Task: estimate the r2SCAN result for SrGeOSe₂ [P2₁2₁2₁].
Answer: electron effective mass me* along the b direction 0.38 m₀, c-axis electron effective mass 0.38 m₀ and effective mass of electrons along the crystallographic a axis 0.47 m₀